Computed values

Task: estimate the r²SCAN+U result for B2BaMnO5 in P2_1/c, #14.
Answer: net moment 0.0 μB per atom

Q: What does r2SCAN meta-GGA give for BiHf2 in I4/mmm, #139?
A: The net moment is 0.0 μB per atom.

Task: estimate the r2SCAN meta-GGA result for GeMgPt2 in Cmcm, #63.
Answer: net moment 0.0 μB per atom

Task: estimate the DFT (PBEsol) result for Pr2CuGa3 in P3m1 (remark: 4f moments left out).
Answer: net moment 0.0 μB per atom

Q: What does r2SCAN meta-GGA give for Ir2MgSi in Fm-3m, #225?
A: The net moment is 0.0 μB per atom.

Q: What does DFT (PBEsol) give for Co4La3Si4 in I-43m, #217 (remark: the magnetic order is undecided)?
A: The net moment is 0.1 μB per atom.

Task: estimate the r²SCAN+rVV10 result for NaCl-type ScSe.
Answer: net moment 0.0 μB per atom

Q: What does r2SCAN meta-GGA give for C2Nb2V in C2/c, #15?
A: The net moment is 0.0 μB per atom.

Task: estimate the r2SCAN meta-GGA result for Be31NiO32 in Fmm2 (remark: the magnetic order is undecided).
Answer: net moment 0.0 μB per atom

Q: What does r²SCAN+rVV10 give for Cd8Hg7OsS8Te8 in P1, #1?
A: The net moment is 0.0 μB per atom.

Task: estimate the r2SCAN meta-GGA result for CdInGaO4 in Cmcm.
Answer: net moment 0.0 μB per atom

Task: estimate the r2SCAN meta-GGA result for Mg3Rh4As in I4/mmm.
Answer: net moment 0.0 μB per atom

Task: estimate the HSE06+D3 result for Ba3Br4F4Pb in P4mm, #99.
Answer: net moment 0.0 μB per atom

Q: What does HSE06 hybrid DFT give for Ca2Fe2O5 in Ima2, #46?
A: The net moment is 0.0 μB per atom.

Q: What does r2SCAN meta-GGA give for Hf3VMn8 in P3m1?
A: The net moment is 0.0 μB per atom.

Task: estimate the HSE06 hybrid DFT result for NaAlSe2 in I4/mcm.
Answer: net moment 0.0 μB per atom